RuPt [R3̄m], under biaxial strain of +0.5% in the (0001) plane
functional: PBEsol
volume: 14.2 Å³ per atom

TiTaAl₆ [Cmmm]
functional: AM05
density of states within about 0.2 eV of the Fermi level: 0.290 states/eV per atom